{"compound": "(1 1 0) full-Heusler Co2ScSi surface", "method": "r²SCAN", "vacuum work function [eV]": 3.82}
{"compound": "Y3DyS6", "space_group": "P2_1/m", "method": "r2SCAN+rVV10", "modulus of elasticity in shear [GPa]": 47, "Young modulus [GPa]": 120}
{"compound": "Rb13Ag2P5", "space_group": "P63/mmc", "method": "HSE06", "calculated smallest valence-to-conduction band separation at the same k-point [eV]": 0.98, "calculated E_gap with SO coupling [eV]": 0.75}
{"compound": "CuGaCl4", "space_group": "I-4", "method": "HSE06", "calculated smallest valence-to-conduction band separation at the same k-point [eV]": 3.90, "calculated E_gap with SO coupling [eV]": 3.83}